Calculated properties

With RPBE//rev-vdW-DF2, we obtain for the reaction HCOOH* → CHOH* + O* on Mo(321) precovered with 1.8 acac per nm² (1.67 nm² cell, acac: acetylacetonate) (remark: the layer has a lower arrangement that the search missed; any barrier to entering the layer is left out) a transition-state energy referenced to the vapour-phase reactant of 0.12 eV.